First-principles data

Formula  System  Theory  Remark  Result
perovskite (SrZrO₃)_8 containing 1 Zr-site Ta and 1 O-site N  lowest-energy configuration found, zero stress, space group P1  r2SCAN+rVV10  not checked against measurements  maximum O displacement from the ideal position 0.50 Å; maximum N displacement from the ideal position 0.33 Å
perovskite KTaO3 with 1 Nb for Ta in 8 formula units  stress-free, space group R3m  r2SCAN+rVV10  not checked against measurements  maximum O displacement from the ideal position 0.01 Å
zinc- and tungsten-doped TiO₂ anatase (1 Zn and 1 W in place of titanium in 16 formula units)  zero-stress geometry, most favorable configuration found, SG Pmm2  r2SCAN+rVV10  not checked against measurements  maximum O displacement from the ideal position 0.19 Å